Calculations on an extra Ga atom in amorphous TiB2 (relaxed from the largest voids, mean over sites) with r2SCAN (remark: a learned potential made the glass) yield a Bader charge of Ga at its equilibrium site of 0.22 e, a Bader volume of Ga at its equilibrium site of 13.5 Å³, a μ(Ga) at the equilibrium site of 0 μB and a relaxed NN distance around Ga of 2.14 Å.
Calculations on a Si–Si defect pair (Si_Zr–Si_Zr) in monoclinic zirconium(IV) oxide (P2_1/c) (charge +1, spin 1/2, about C1 symmetry, nucleus: O with 1 O at 2.13 Å and 3 Zr at 2.16 to 2.21 Å, with the most spin) with HSE06 yield a ¹⁷O A-tensor eigenvalue of smallest magnitude of 15.9 MHz, an intermediate-magnitude principal value of the ¹⁷O hyperfine tensor of 17.0 MHz, an oxygen-17 hyperfine interaction tensor eigenvalue farthest from zero of -272 MHz and a core spin-polarisation contribution to A_iso(¹⁷O) of 83.0 MHz.
With r2SCAN ΔSCF on r2SCAN+rVV10 geometries, we obtain for a B atom (in B2H6; bonded to 4 H, and to La of the surface) of reacted B2H6 (rearranged) on bare hexagonal La2O3(0001) (coverage 0.83 per nm²) (remark: its lab check passed, but had no case like this; other products may be lower; a little less sure, as it converged slowly) an EB(B 1s) (adsorbate-free surface E_vac = 0, calibrated to one experimental line) of 192.89 eV.
Calculations on the water-mediated, AcOH-assisted scission of the Si–N bond in Si(NHSiH3)2F–NHSiH3 (silicon nitride cluster model) in aqueous solution (3 added explicit waters, c(etchant) = 1 mol/L, along the associative path) with ωB97M-V/SMD//B3LYP-D4 (remark: this method missed its lab check) yield a ΔG‡ of TS4 (Si–N bond scission) measured from the separated reactants at 25 °C of 13.8 kJ mol⁻¹ and a free energy of the product complex with respect to the isolated reactants at 25 °C of -3.7 kJ mol⁻¹.
Calculations on InMe3 adsorbed on hydroxylated MgO(111), with 13.1 bridging OH per nm² (non-dissociative adsorption, θ = 1.09 nm⁻²) with rev-vdW-DF2//r2SCAN+rVV10 (remark: not checked against measurements) yield an adsorption energy, defined as E(adsorbate/surface) − E(surface) − E(free adsorbate) of -0.93 eV.
Calculations on an In–Nb defect pair (In_Hf–Nb_Hf) in monoclinic hafnium(IV) oxide (spin magnetic moments of 0 and 1 μB in charge states 0 and -1, respectively) with HSE06 (remark: the host also self-traps holes; such values missed their lab check) yield a FWHM at 0 K of the luminescence from hole capture by a centre of charge -1 of 0.56 eV.
With DD-RSH-CAM, we obtain for an Er dopant on a Ba site (Er_Ba) in tetragonal barium metatitanate (remark: the perfect host is probably unstable at 0 K) a dNN(Er–O) at q = +1 of 2.27 Å, a distance of the Er atom from the lattice site, charge +1 of 0.56 Å, a dNN(Er–O) at q = 0 of 2.25 Å and a distance of the Er atom from the lattice site, charge 0 of 0.57 Å.
Calculations on an O atom (bonded to 1 In and 3 Zn; 3.18 Å from the defect) at an O vacancy (charge 0; the missing O was bonded to 2 In and 1 Zn; nearest metals Zn at 1.7 Å, In at 2.1 Å, In at 2.5 Å, Zn at 2.7 Å and In at 3.0 Å) in amorphous In-Zn oxide (In:Zn = 5:1) with LAK on r2SCAN geometries (remark: such values missed their lab check; a learned potential made the glass; it may ionize in a larger cell) yield a ¹⁷O C_Q of 1.08 MHz.
Calculations on Ta(NtBu)(NEt2)3 adsorbed on a free monolayer of WS2 (non-dissociative adsorption, θ = 0.72 nm⁻²) with RPBE-D3//r2SCAN+rVV10 (remark: not checked against measurements) yield an adsorption energy, defined as E(adsorbate/surface) − E(surface) − E(free adsorbate) of -1.18 eV.
With HSEsol, we obtain for a La–Ti defect pair (La_Hf–Ti_Hf) in HfSiO4 (hafnium(IV) silicate) (I4_1/amd) (lowest-energy configuration for each charge state) (remark: not checked against measurements) a relaxation volume ΔV_rel of the -1 charge state, Fermi energy at the valence band edge of 10.9 Å³, a relaxation volume (charge state -1, electron reservoir at the CBM) of 7.3 Å³, a gradient of formation energy against tensile biaxial strain, (001) plane, charge -1, p-type limit (EF at VBM) of -199 meV/%, a rate of change of the formation energy with uniaxial-stress tensile strain along [100], q = -1, Fermi energy at the valence band edge, lowest value over orientations of -95 meV/% and a strain coefficient of the formation energy (tension positive) for uniaxial loading along [100] with free lateral relaxation, most positive over orientations, charge -1, Fermi level at EV of -92 meV/%.
Calculations on Sn diffusion via vacancies in HfC (hafnium(IV) carbide) (Fm-3m) (on the C sublattice, in a pair with one C vacancy) with PBEsol on r2SCAN geometries (remark: the same calculation in r2SCAN missed its lab check) yield an activation energy for diffusion with a frozen-in vacancy concentration of 3.29 eV.
With DD-r2SCAN, we obtain for a Ge dopant on a Hf site (Ge_Hf) in HfZrO4 (hafnium zirconate) (Pc) (spin magnetic moments of 1 and 0 μB in charge states +1 and 0, respectively) (remark: the host also self-traps holes; such values missed their lab check) a vertical photoionization energy for hole emission from charge state +1 of 2.60 eV.
Calculations on the etch step (*O)3SiF + ClF3(g) → (*O)2SiF2 + *OClF2 (ClF3 breaking the Si-O back bond) on α-cristobalite SiO2(101) surface with a coverage of 4.9 F/nm² (lateral cell size: 1.63 nm²) with RPBE//r2SCAN+rVV10 (remark: not checked against measurements) yield a reaction energy from separated reactants to product at the most favorable site found of 0.95 eV.
Calculations on the PF(a) → F(a) + P(a) dissociation step on the Pt(111) facet with harmonic transition-state theory on RPBE//rev-vdW-DF2 yield a log₁₀ of the forward rate constant kf (s⁻¹) at 200 °C of -1.6, a log₁₀ of the forward rate constant kf (s⁻¹) at 300 °C of 1.0, a log₁₀ of the forward rate constant kf (s⁻¹) at 400 °C of 2.8 and a log10 of the reverse reaction rate per site in s⁻¹ at unit coverages and 300 °C of 10.6.
Calculations on the band of the wag of NH2 bonded to Al (the lower in wavenumber of 2 such; 2 modes per cell) at the reacting site before the step N-H* + N-Hf(NH2)3* → (N)2Hf(NH2)2* + NH3 (earlier: HfCl4 binds at N-H and loses Cl as HCl, then NH3 replaces the grafted group's Cl with NH2, releasing HCl (three times)) on NH2/H-terminated AlN(10-10) (one NH2 on each surface Al, one H on each surface N) (slab model with a cell area of 0.9 nm²) with r2SCAN+rVV10 yield a harmonic frequency ω of the band's lowest-frequency mode of 601 cm-1 and a maximum harmonic wavenumber among the band's modes of 631 cm-1.
With DD-RSH-CAM, we obtain for K on Ge's site in Ge4SeS3 (P-1) (an ordered alloy, on the 2i site with 3 S neighbours at a mean 2.44 Å) a dNN(K–S) at q = -1 of 2.97 Å and a distance of the K atom from the lattice site, charge -1 of 0.45 Å.